Simulation summary

Al<sub>6</sub>Te<sub>7</sub>Se in Pm, no. 6 was studied in SG4, where its density of states within about 0.4 eV of the Fermi energy equals 0.211 states/eV per atom.

The point defect Hf<sub>Ta</sub> in TaCo<sub>2</sub> in Fd-3m, no. 227 (1 in 8) was studied in LDA, where its density of states within about 0.4 eV of the Fermi energy equals 1.390 states/eV per atom, its spin polarization near the Fermi level equals -8.02 % and its max. atomic spin moment m<sub>s</sub> equals 0.270 μ_B.

Within HSE06, Ca<sub>3</sub>PdGa<sub>3</sub>Ge<sub>2</sub> in P31m, no. 157 is found to have a density of states within about 0.4 eV of the Fermi energy of 0.286 states/eV per atom.

Within r2SCAN, the neutral point defect Cu<sub>Zn</sub> (site 1 of 3) in MgLa<sub>2</sub>Cu<sub>3</sub>Zn<sub>4</sub> in P-4m2, no. 115 (40-atom cell) is found to have a density of states within about 0.4 eV of the Fermi energy of 0.679 states/eV per atom.

Within vdW-DF3-opt2, the point defect Mg<sub>Al</sub> in Ti<sub>3</sub>AlC in Pm-3m, no. 221 (1 in 8) is found to have a density of states within about 0.4 eV of the Fermi energy of 0.665 states/eV per atom.

The neutral point defect O<sub>i</sub> in Li<sub>3</sub>Tl in Fm-3m, no. 225 (32-atom cell) was studied in r2SCAN, where its density of states within about 0.4 eV of the Fermi energy equals 0.338 states/eV per atom.

Zr<sub>6</sub>PtPd in Pm-3, no. 200 was studied in PBEsol, where its density of states within about 0.4 eV of the Fermi energy equals 1.112 states/eV per atom.

The point defect Au<sub>Cu</sub> in Bi<sub>2</sub>CuO<sub>4</sub> (copper bismuthate) in I4/mmm, no. 139 (1 in 5) was studied in HSE06, where its density of states within about 0.4 eV of the Fermi energy equals 0.096 states/eV per atom.

Ca<sub>2</sub>YAu<sub>3</sub> in C2/m, no. 12 was studied in r2SCAN, where its density of states within about 0.4 eV of the Fermi energy equals 0.574 states/eV per atom.

The neutral point defect V<sub>Ga</sub> in Ba<sub>2</sub>GaAl in R3m, no. 160 (28-atom cell) was studied in r²SCAN+rVV10, where its density of states within about 0.4 eV of the Fermi energy equals 0.851 states/eV per atom.

Within HSE06, the neutral point defect V<sub>Si</sub> (next to 2 Ir, 5 Ni and 6 Si) in IrNi<sub>3</sub>Si<sub>4</sub> in R3, no. 146 (32-atom cell) is found to have a density of states within about 0.4 eV of the Fermi energy of 0.238 states/eV per atom.

Within v2-sregTM, LaZrNi8B2 in P6/mmm is found to have a density of states within about 0.4 eV of the Fermi energy of 0.610 states/eV per atom.

Within MVS, the point defect Zr<sub>La</sub> (next to 4 Ag, 6 La and 4 Zn) in La<sub>4</sub>AgZn<sub>3</sub> in P4/mmm, no. 123 (1 in 16) is found to have a density of states within about 0.4 eV of the Fermi energy of 0.904 states/eV per atom.

The point defect Sn<sub>V</sub> in CV<sub>2</sub> in P-3m1, no. 164 (8.33% Sn) was studied in HSE06 (remark: doubtful: the average over energy may be far from the value at the Fermi level itself, and can even change the other way), where its density of states within about 0.4 eV of the Fermi energy equals 0.339 states/eV per atom.

Within HSE06, the point defect Ti<sub>Sc</sub> in Sc<sub>2</sub>CoAl<sub>8</sub> in P4/mmm, no. 123 (1 in 8) is found to have a density of states within about 0.4 eV of the Fermi energy of 0.260 states/eV per atom.

The point defect Cl<sub>F</sub> in AgCrTeF<sub>2</sub> in P2/m, no. 10 (1 in 12) was studied in HSE06, where its density of states within about 0.4 eV of the Fermi energy equals 0.145 states/eV per atom, its spin polarization near the Fermi level equals 39.85 %, its net spin magnetic moment per cell equals 20.36 μ_B and its max. atomic spin moment m<sub>s</sub> equals 2.994 μ_B.